Computed values

DFT (r2SCAN) gives a sheet of SnZnSe2 (remark: doubtful) an electron affinity of 3.94 eV.

DFT (r2SCAN) predicts that a freestanding sheet of InS has an electron affinity of 4.37 eV.

DFT (LDA) gives a freestanding sheet of Ge2SeTe (remark: doubtful) an electron affinity of 3.78 eV.

r2SCAN+D3(BJ)+SOC gives a freestanding sheet of AsO6SbU (remark: doubtful) an electron affinity of 4.39 eV.